Calculated properties

With transition-state theory on r2SCAN+rVV10, we obtain for bis(tert-butylimido)bis(dimethylamido)molybdenum adsorbed on a full inhibitor layer of (dimethylamino)trimethylsilane (bound by SiMe3(NMe2) + H* → SiC3H9* + C2H7N; 2.7 per nm²) on non-crystalline Al2O3 with 7.2 surface OH groups per square nanometer (1.11 nm² slab cell, gas phase at 10 Pa) (remark: not checked against measurements; crowded by its periodic images; one patch of a glass that a learned potential made; the slab has a lower form; with estimated vibrations) a log10 θ_eq of the intact molecule at 250 °C, neglecting reactions of -8.2.